DFT results

r2SCAN ΔSCF on r2SCAN+rVV10 geometries gives a surface Co atom (bonded to 9 Co, and to Co of the adsorbate; level with the adsorbate-free surface's top heavy atom; one of 3 alike) beside the adsorbed product of the step Co(C5H5)(CO)* → Co(C5H5)* + CO* (earlier: CoCp(CO)2 dissociates at its bond to CO) on clean Co(0001) (1.19 nm⁻² coverage) (remark: its lab check passed, but had no case like this; its calibration, in a metal, may not carry over; the product may have lower forms; about the mean of a spin-split line) a binding energy of the Co 2p3/2 photoemission line (zero at the Fermi level, calibrated using one measured line) of 778.57 eV.